First-principles data

According to r²SCAN+rVV10, a 5-atom Mn cluster on the bare InP(110) surface (lowest-energy non-flat-lying structure) (remark: an atom lies within the surface; the heaped form may be barely stable, or a saddle) has a d_min(Mn-Mn) in the cluster of 2.80 Å, a d_min to surface P of 2.42 Å, a net Bader charge of the cluster of 3.18 e, a μ_spin(cluster), Hirshfeld of 4.8 μB and a binding energy of the cluster to the surface, relative to the free cluster in the same frozen geometry (positive if bound) of 8.80 eV.